Se4Ti3 (C2/m, no. 12), at 6 GPa
functional: r²SCAN
net spin moment: 0.05 μB per atom

VSSe (Cm), on the lattice of MoSSe
functional: LDA
net spin moment: 0.18 μB per atom

Co2RhSc3 (I4/mmm, no. 139), I4/mmm order with 56% unlike pairs
functional: rMS-RPBEl
net spin moment: 0.12 μB per atom

barium chromate(V) (Ba3Cr2O8) (R-3m, no. 166)
functional: LDA
net spin moment: 0.15 μB per atom

Li14Mn2O9 (P-3), +3% biaxial strain in the (0001) plane
functional: HISS
net spin moment: 0.40 μB per atom

AgCo (P4/nmm, no. 129)
functional: PBEsol+SOC
net spin moment: 0.82 μB per atom

FeIr2 (C2/m, no. 12), spins up-up-down
functional: PBEsol
net spin moment: 0.21 μB per atom

MnPd (P4/mmm), +2% biaxial strain in the (001) plane
functional: r²SCAN
remark: not the ground state; doubtful: it relaxed to a cell whose proportions differ from the given one's by over 8%
net spin moment: 2.28 μB per atom

CoPt5 (Cmmm, no. 65)
functional: N12
net spin moment: 0.57 μB per atom

HfCo8 (I4/mmm), spins ferromagnetic
functional: TM
net spin moment: 1.27 μB per atom

Fe5Mn4Zr (P4/mmm, no. 123), at 6 GPa
functional: N12
net spin moment: 1.25 μB per atom

sodium hexafluoroiridate(IV) (Na2IrF6) (P-31m, no. 162), at 15 GPa
functional: HSE06
net spin moment: 0.11 μB per atom

MnNbO3 (R-3c, no. 167), spins alternating (0001) planes
functional: BEEF-vdW
net spin moment: 0.00 μB per atom

Heusler Co2MnGa (Fm-3m), -0.8% uniaxial strain along [110]
functional: r²SCAN
net spin moment: 1.07 μB per atom
measured: unstrained Co2MnGa (L21, Fm-3m): saturation moment per atom 1.01 μB (spontaneous magnetisation at 4.2 or 5 K)

C4H12CuN2O4 (P21/c), at 2 GPa
functional: PBEsol+U+SOC
net spin moment: 0.04 μB per atom

FeIr3 (Pm-3m), +1.6% uniaxial strain along [001], other dimensions held
functional: PBEsol+SOC
net spin moment: 0.00 μB per atom

Co5Al (P-62m), at 4 GPa
functional: LDA
net spin moment: 1.00 μB per atom

Rb2LiCrI6 (P-3m1), -2.25% biaxial strain in the (0001) plane, other dimensions held
functional: MS0
net spin moment: 0.30 μB per atom

CoIrMgZr (P-43m, no. 215)
functional: PBEsol
net spin moment: 0.10 μB per atom

Pt3V (P63/mmc, no. 194)
functional: PBEsol+SOC
net spin moment: 0.06 μB per atom
measured: Pt3V (Cu3Au type, Pm-3m): saturation moment per atom 0.0253 μB (atomically ordered)

S3V (P-1, no. 2), +1.5% shear strain between [100] and [010]
functional: r2SCAN+D3(BJ)
net spin moment: 0.00 μB per atom

Hf2Se10TiV2 (P-3m1, no. 164)
functional: HISS
net spin moment: 0.20 μB per atom

FeNSmTi2 (P4/mmm, no. 123), at 3 GPa
functional: PBEsol
net spin moment: 1.40 μB per atom

CeFTe (P63/mmc, no. 194)
functional: LDA
net spin moment: 0.33 μB per atom

V2SSe3 (Pmm2), on the lattice of Mo2SSe3
functional: rVV10
net spin moment: 0.31 μB per atom

Br6CsOs (R-3m, no. 166)
functional: rVV10+SOC
net spin moment: 0.34 μB per atom

InMnGaBr6 (P312)
functional: LDA
net spin moment: 0.56 μB per atom

CrN5Ti4 (R-3m, no. 166), on the lattice of Hf4CrN5
functional: PBEsol
net spin moment: 0.25 μB per atom

TiTaO4 (C2/m)
functional: LDA
net spin moment: 0.06 μB per atom

NbFe2Au8 (C2/m)
functional: PBEsol
net spin moment: 0.55 μB per atom

Co4AgIr (P4/mmm)
functional: PBEsol
net spin moment: 1.02 μB per atom

Cl2F6Fe (R-3, no. 148), at 4.5 GPa
functional: PBEsol
net spin moment: 0.23 μB per atom